Computed values

formula; symmetry; system; functional; remark; result
wurtz-stannite Li2CdSiS4; -; -; r²SCAN; -; highest polar longitudinal optical phonon frequency 565 cm-1
Y2CrO6; C2/c; holes; HSE06+SOC; -; "S at carrier concentration 1e+18 cm⁻³ and T = 600 K 824 μV/K; S at carrier concentration 1e+19 cm⁻³ and T = 600 K 626 μV/K; S at carrier concentration 1e+20 cm⁻³ and T = 600 K 428 μV/K; S at carrier concentration 1e+21 cm⁻³ and T = 600 K 230 μV/K"
Ca4MgTe5; No. 166; at 300 kelvin; r²SCAN+rVV10; -; "third- to second-order force ratio F_3/F_2 in percent at classical thermal displacements 21; four-phonon share of heat-carrying phonon scattering in per cent 11; percentage contribution of tunneling to thermal conductivity 8"
CH3NH3AsO2·H2O; P21; -; r²SCAN+rVV10 and r²SCAN; -; "maximum longitudinal piezoelectric stress coefficient 0.10 C/m²; maximum longitudinal piezoelectric coefficient d_33* 3.5 pC/N; hydrostatic d coefficient magnitude 1.9 pC/N; piezoelectric voltage constant g_33 maximized over crystal orientation 63.6 mV m/N; highest electromechanical coupling constant K² (thickness mode) 0.3 %; maximum TSM electromechanical coupling k² 0.7 %"
Hf5Si3; No. 193; -; r²SCAN; -; "a-axis CTE at room temperature 4.2 10⁻⁶/K; b-axis CTE at room temperature 4.2 10⁻⁶/K; c-axis CTE at room temperature 13.2 10⁻⁶/K"
Li2Mg2Si4O11; No. 2; -; r²SCAN; -; ε_s 8.6
MoO3; No. 173; at 300 kelvin; r²SCAN; -; "κ_ph 8.0 W/(m K); lattice thermal conductivity κ_pure of isotopically pure material 8.1 W/(m K); polycrystalline lattice thermal conductivity (100 nm grain size) 5.1 W/(m K); lattice thermal diffusivity α_L 3.3 mm²/s; constant-volume heat capacity 2.44 MJ/(m³ K); specific-heat-weighted anharmonic phonon linewidth in percent of frequency 1.9"
KVOF4; No. 14; -; r²SCAN; -; "square root of the a-axis mean-square displacement of O at 298 K 0.214 Å; rms displacement of O along the b axis at 298 K 0.169 Å; rms displacement of O along c at 298 K 0.140 Å; square root of the a-axis mean-square displacement of F at 298 K 0.175 Å; rms displacement of F along the b axis at 298 K 0.163 Å; rms displacement of F along c at 298 K 0.161 Å"
Ba2MoO3F4; No. 9; at 300 kelvin; r²SCAN; -; "lattice thermal conductivity κ_L of an individual 100 nm crystallite along the a axis 1.1 W/(m K); b-axis lattice thermal conductivity of a single 100 nm grain 0.87 W/(m K); c-axis lattice thermal conductivity of a single 100 nm grain 1.5 W/(m K)"
BaSnSi2O6; No. 63; -; r²SCAN; -; "ion-clamped dielectric constant 3.27; ε_0 − ε_∞ 5.94; real part of the refractive index 1.81; linear birefringence 0.063; sub-gap reflectivity R 0.083; electronic contribution to the polarizability 15.6 Å³ per formula unit"
CaLaAl3O7; No. 4; -; r²SCAN; -; "wavenumber ν̃ of the most intense IR line 772 cm-1; intensity of the strongest IR band 1592 km/mol; total infrared absorption intensity 8069 km/mol; highest polar longitudinal optical phonon frequency 922 cm-1"
MnOF; No. 92; at 600 kelvin; r²SCAN+U; -; "frequency at 50% cumulative lattice thermal conductivity for 100 nm grains 113 cm-1; frequency at 90% cumulative lattice thermal conductivity for 100 nm grains 260 cm-1"
Ag2AlBO4; No. 82; -; r²SCAN; -; "wavenumber ν̃ of the most intense IR line 876 cm-1; intensity of the strongest IR band 2828 km/mol; total infrared absorption intensity 6142 km/mol; highest polar longitudinal optical phonon frequency 997 cm-1"
rock-salt CsBr; -; free carriers (electrons); r²SCAN+SOC; -; "S at carrier concentration 1e+18 cm⁻³ and T = 300 K -370 μV/K; S at carrier concentration 1e+19 cm⁻³ and T = 300 K -183 μV/K; S at carrier concentration 1e+20 cm⁻³ and T = 300 K -54 μV/K"
NdSe2; P21/c; -; r²SCAN+rVV10; -; "average phonon frequency 128 cm-1; T_D derived from the average phonon frequency 246 K; width of the widest forbidden frequency range between phonon bands 0 cm-1; zero-point energy correction 23.8 meV/atom; constant-volume specific heat capacity at 298 K 0.239 J/(g K)"
BiScS3; No. 161; at 300 kelvin; r²SCAN; -; "κ_ph 2.2 W/(m K); lattice thermal conductivity κ_pure of isotopically pure material 2.2 W/(m K); polycrystalline lattice thermal conductivity (100 nm grain size) 1.5 W/(m K); lattice thermal diffusivity α_L 1.4 mm²/s; constant-volume heat capacity 1.60 MJ/(m³ K); specific-heat-weighted anharmonic phonon linewidth in percent of frequency 3.8"
La5AgSe8; I-4; holes; r²SCAN+SOC; -; "S at carrier concentration 1e+18 cm⁻³ and T = 600 K 682 μV/K; S at carrier concentration 1e+19 cm⁻³ and T = 600 K 484 μV/K; S at carrier concentration 1e+20 cm⁻³ and T = 600 K 286 μV/K; S at carrier concentration 1e+21 cm⁻³ and T = 600 K 92 μV/K"
CsRb2Au3Sb2; R-3m; -; r²SCAN+rVV10; -; constant-volume specific heat capacity at 298 K 0.173 J/(g K)
Sr2PtO3; No. 71; p-type conduction; r²SCAN+SOC; The undoped crystal's own electrons and holes change the coefficient by 10 μV/K or more up to 10¹⁹ per cm³ at 600 K and up to 10²⁰ at 900 K, and the second set's often at heavier doping and lower temperature too. Those values, of which some even have their sign reversed, hang on the gap, and on giving electrons and holes the same relaxation time. r2SCAN usually makes a gap too narrow. HSE06 gives these bands a gap of 1.98 eV; "peak relaxation-time-normalized power factor at room temperature 37 ×10¹⁰ W/(m K² s); peak relaxation-time-normalized power factor at 600 K 54 ×10¹⁰ W/(m K² s); peak relaxation-time-normalized power factor at 900 K 63 ×10¹⁰ W/(m K² s)"
Sr3MgCoO6; No. 15; -; r²SCAN+U; without LO-TO splitting; highest-frequency Γ mode without LO–TO splitting 608 cm-1
BiTeI; No. 156; -; r²SCAN; signs depend on the cell's orientation; "second-order non-linear optical coefficient d31 -51.9 pm/V; second-order non-linear optical coefficient d22 -51.1 pm/V; second-order non-linear optical coefficient d33 3.77 pm/V"
IrSiS; P21/c; -; r²SCAN; -; "distance to the convex hull 0.0 meV/atom; cohesive energy per atom 5.64 eV atom⁻¹; crystallographic density D_x 8.76 g/cc; formation energy with SOC -0.705 eV atom⁻¹"
MgZnNiF6; No. 163; at 600 kelvin; r²SCAN+U; -; "third- to second-order force ratio F_3/F_2 in percent at classical thermal displacements 29; four-phonon share of heat-carrying phonon scattering in per cent 10; percentage contribution of tunneling to thermal conductivity 22"
ErCrTeO6; No. 163; at 300 kelvin; r²SCAN+U; -; "heat-carrier mean free path (median) 63 nm; median v_g (heat carriers) 3.0 km/s; median relaxation time of heat-carrying phonons 19 ps"